Calculations on the reaction [C2H6N]* + HfCl4 → Cl* + [C2H6N]HfCl3 at a full inhibitor layer of bis(dimethylamino)dimethylsilane (bound by SiMe2(NMe2)2 → SiC4H12N* + C2H6N*; 1.3 per nm²) on bare W(110) surface (in-plane cell area 1.48 nm², pressure of the gas 10 Pa) with transition-state theory on rev-vdW-DF2//r²SCAN+rVV10 (remark: not checked against measurements; with estimated vibrations) yield a log10 of the net rate per site in s⁻¹ at 150 °C, ignoring competing reactions of -5.7, a log10 of the net rate per site in s⁻¹ at 250 °C, ignoring competing reactions of -4.8 and a log10 of the net rate per site in s⁻¹ at 350 °C, ignoring competing reactions of -4.2.
With transition-state theory with Eckart tunneling on r²SCAN-D4//ωB97X-D3(BJ), we obtain for the gas-phase abstraction Pt(CH3)2(cod) + H → Pt(cyclo[CH2CH2CHCHCH2CHCHCH])(CH3)2 + H2 (cod: 1,5-cyclooctadiene) (remark: not checked against measurements) a log10 k_HPL at 100 °C (k in cm³/molecule/s) of -9.2, a log10 k_HPL at 200 °C (k in cm³/molecule/s) of -9.4, a log10 k_HPL at 300 °C (k in cm³/molecule/s) of -9.5 and a log10 k_HPL at 400 °C (k in cm³/molecule/s) of -9.6.
Calculations on an In atom (with a share of the trapped electrons; neighbours O at 2.18, 2.18, 2.27 and 2.27 Å; H at 2.28 Å; nearest metal Zn at 2.86 Å; 1.87 Å from the defect) at an O vacancy holding one H (charge -1; as H on metal; the missing O was bonded to 1 In, 1 Ga and 1 Zn; nearest metals In at 1.9 Å, Ga at 2.1 Å, Zn at 2.1 Å, Ga at 2.8 Å and Ga at 3.2 Å) in glassy InGaZnO4 with r²SCAN ΔSCF (remark: not checked against measurements; a learned potential made the glass; it may ionize in a larger cell; metals trap two of the electrons, and in HSE06 such forms are almost never as stable as charge +1; without the cell's charged background, about 0.2 eV higher per unit of positive charge) yield an In 3d core-level shift (CLS) from the mean In binding energy in the pristine film of -1.00 eV.
With HSE06 + Boltzmann transport with a constant mean free path, we obtain for L21 Ni2TiIn (r²SCAN geometry) (remark: the same calculation in r2SCAN missed its lab check; the lattice has imaginary phonons at 295 K in one or more functionals; the mean Hall coefficient's sign depends on the scattering that is assumed) a low-field Hall coefficient R_0 at T = 295 K of 0.025 ×10⁻¹⁰ m³/C.
Calculations on oxygen vacancy (V_O) in a-In2O3 (N = 180 atoms, sample 4) with HSE06 (relaxed in HSE06) + transition-state theory with r²SCAN prefactors (remark: a learned potential made the glass; not checked against measurements) yield a common logarithm of the defect's diffusion coefficient in cm² s⁻¹, charge state +2, 100 °C of -16.5, a common logarithm of the defect's diffusion coefficient in cm² s⁻¹, charge state +2, 200 °C of -13.3, a common logarithm of the defect's diffusion coefficient in cm² s⁻¹, charge state +2, 300 °C of -11.2 and a common logarithm of the defect's diffusion coefficient in cm² s⁻¹, charge state +2, 400 °C of -9.7.
With ωB97X-D3(BJ), we obtain for gaseous Hf(iPr)Cl3⁺ (doublet, cation of: trichloro(isopropyl)hafnium) a r(Hf-C) (center to ligand) of 2.383 angstrom, a r(Hf-Cl) (center to ligand) of 2.279 angstrom, a θ_min(C–Hf–Cl) of 100 °, a ∠(C–Hf–Cl)_max of 110 °, a smallest ∠(Cl–Hf–Cl) of 111 ° and a ∠(Cl–Hf–Cl)_max of 115 °.
With r²SCAN-D4/SMD//B3LYP-D4, we obtain for the aqueous cleavage of the Si-O bond of Si(CH3)2F-OSiH3 (a cluster model of a low-k organosilicate) by F⁻ (3 further explicit waters, etchant at 1 mol/L, associative path) (remark: this method missed its lab check; the change with temperature is unreliable) a log10 of the Eyring rate constant per bond (s⁻¹) at 80 °C and 1 M etchant of 1.7.
With HSE06-D3(BJ)//r²SCAN+rVV10, we obtain for the reaction [C8H17O3P]H* + RuO4 → [C8H17O3P]ORuO2(OH)* at a full inhibitor layer of octylphosphonic acid (bound by OctPO3H2 + OH* → PC8H18O3* + H2O; 0.7 per nm²) on methyl-functionalized amorphous SiO2 (model of SiOCH) with 2.8 Si-CH3/nm² and 1.4 OH/nm² (1.45 nm² periodic slab model) (remark: not checked against measurements; one patch of a glass that a learned potential made; the slab may have a lower form) an energy change of reaction from isolated reactants to adsorbed products of -2.29 eV.
Calculations on the Σ5 (430)/(100)[001] asymmetric tilt grain boundary in fcc Rh with PBEsol + Landauer transport (remark: the same calculation in r2SCAN missed its lab check) yield a RA of 0.512 fΩ m², an average electron reflection coefficient, incident from the (430) grain of 54.1 %, an average electron reflection coefficient, incident from the (100) grain of 54.9 % and an area-normalised Landauer conductance, G/A of 1.065 ×10¹⁵ S/m².
Calculations on the second transition state for H3PO4-assisted hydrolysis of the Si–N bond in the silicon nitride cluster model SiF3-NHSiH3 in aqueous solution (3 further explicit waters, etchant at 1 mol/L, associative path; at this point: 2 H transfers) with ωB97M-V/SMD//B3LYP-D4 yield a Si-N WBO (bond to leaving group) of 0.64, a net atomic charge of the silicon centre from intrinsic atomic orbitals of 1.98 e and a leaving N atom charge (IAO) of -1.10 e.
With r²SCAN+rVV10//rev-vdW-DF2, we obtain for NH2NH on NH/Ir(111) at a precoverage of 7.8 NH/nm² (periodic surface cell of 1.03 square nanometres) (remark: the same calculation in rev-vdW-DF2 missed its lab check on clean surfaces; the layer rearranges into a higher form than its reference, and a lower one may exist) a ΔE_f [NH3(g)/H2(g) reference] of 1.56 eV and a change in adsorption energy relative to the clean surface (positive = weaker binding) of 1.28 eV.
With rev-vdW-DF2, we obtain for the reaction Mo((CH3)3CNH)N* + H* → MoN* + (CH3)3CNH2* on Mo/N-terminated β-Mo2N(001) (remark: the saddle is only one stage's, and another may be higher; DFT didn't follow the whole path) a d_TS(Mo-N), breaking bond of 2.21 angstrom, a length of the forming N-H bond in the transition state of 1.39 angstrom, a ν_imag of the transition state (magnitude, slab frozen) of 1220 1/cm, a net Bader charge of the adsorbate at the transition state of -0.49 e and a ΔE_ZPE‡ for the forward reaction of 0.03 eV.
Calculations on wurtzite-type AlN with yttrium substituted on 16.7% of the cation sites ((0001) film, biaxial strain ε = -3%, one quasi-random cation arrangement in an Al40Y8N48 cell) with LDA (remark: not checked against measurements) yield an a-axis lattice constant of 3.109 angstrom and a c of 5.160 angstrom.
Calculations on (dimethylamino)dimethyl(3,3,3-trifluoropropyl)silane adsorbed on bare Cu(111) surface (0.88 nm² periodic slab model) with transition-state theory on optB88-vdW//r²SCAN+rVV10 (remark: not checked against measurements; crowded by its periodic images) yield an Arrhenius E_a for molecular desorption at 250 °C of 0.95 eV, a log10 k_des (k_des in s⁻¹) for desorption of the intact molecule at 150 °C of 7.9, a log10 k_des (k_des in s⁻¹) for desorption of the intact molecule at 250 °C of 10.1, a log10 k_des (k_des in s⁻¹) for desorption of the intact molecule at 350 °C of 11.6 and a log10 k_des (k_des in s⁻¹) for desorption of the intact molecule at 450 °C of 12.6.
With r²SCAN, we obtain for V_C-N_C in diamond (C) (ground-state structure at each charge state q) a minimum principal component of the elastic dipole tensor for q = 0 (positive = expansive) of -7.2 eV, a middle principal value of the elastic dipole tensor P_ij at q = 0 (positive = expands the crystal) of 0.2 eV and a P_1 in the 0 charge state (elastic dipole principal values ordered P_1 ≥ P_2 ≥ P_3, positive for dilatation of the crystal) of 8.3 eV.
With ωB97X-D3(BJ), we obtain for gaseous AlCl2(NH3)⁻ (singlet, in loosely held pieces, anion of: amminedichloroaluminium) an energy of zero-point vibrations of 1.038 eV, a harmonic wavenumber of the lowest-frequency vibration of 16 1/cm and an ω_max (harmonic) of 3598 1/cm.
Calculations on C_i at the (101) twin boundary in MnP-type NiSi (area per solute atom of 1.01 nm²) with GGA-PBEsol (remark: not checked against measurements; the fracture surfaces are metastable) yield a Δ(2γ_int) per solute atom in the Rice-Wang model, solute in the as-cleaved position (negative = embrittling) of -0.81 eV.
Calculations on the gas-phase dissociative ionization e⁻ + SnH3(iPr) → SnH3⁺ + iPr + 2 e⁻ with CCSD(T)//ωB97X-D3(BJ) (remark: not checked against measurements) yield a thermochemical reaction threshold ΔE(0 K) of 10.26 eV.
Calculations on the reaction O-H* + Mo(NtBu)2(NMe2)2 → O-Mo(NtBu)2(NMe2)* + HNMe2 (first ligand exchange) on hydroxylated α-Al2O3(0001) surface (15.3 bridging OH nm⁻²) (1.37 nm² simulation cell) with r²SCAN+rVV10 (remark: this method missed its lab check on barriers; includes a rearrangement after desorption) yield a ΔE‡_overall, largest rise from any state to a subsequent one, desorption step included of 0.76 eV.
Calculations on helium trapped by the aluminum vacancy in cubic Al3Sc [No. 221] (He next to 8 Al and 4 Sc, including the vacancy's formation, He taken from He gas, removed Al referred to the pure element) with r²SCAN (remark: not checked against measurements) yield an E_sol (no ZPE) of 2.87 eV and an E_sol (with ZPE) of 2.93 eV.
Calculations on a free pair of neutral beryllium and calcium atoms (lowest potential curve found, separated-atom asymptote set to zero) with scalar-relativistic CCSD(T) (remark: not checked against measurements; less sure, as one determinant describes the pair poorly) yield an E_int at R = 1.2 Å of 14.38 eV, an E_int at R = 1.3 Å of 10.83 eV, an E_int at R = 1.4 Å of 8.519 eV, an E_int at R = 1.5 Å of 6.910 eV, an E_int at R = 1.6 Å of 5.703 eV and an E_int at R = 1.8 Å of 3.985 eV.
With optB88-vdW on rev-vdW-DF2 geometries, we obtain for an ordered monolayer of the thiol C11H22S (R-SH → RS* + H*, R = undec-10-enyl, H* on a surface anion) on anatase-type TiO2 with a clean exposed (101) plane (remark: this kind of calculation missed its lab check; at one density or more, protons moved, so the layer isn't quite the equation's product) a packing density with the lowest energy per molecule among 2.58, 3.45 and 5.17 of 2.58 molecules/nm².
Calculations on the gas-phase dissociative ionization e⁻ + WF5(NHMe) → WF4(NHMe) + F⁺ + 2 e⁻ with ωB97M-V//ωB97X-D3(BJ) (remark: not checked against measurements) yield a thermochemical reaction threshold ΔE(0 K) of 21.73 eV.
Calculations on a single V adatom on free-standing monolayer h-BN with a six-atom ring vacancy (at the site where it adsorbs) with r²SCAN+rVV10 (remark: this method missed its lab check) yield a vertical distance from the sheet midplane of 0.06 angstrom.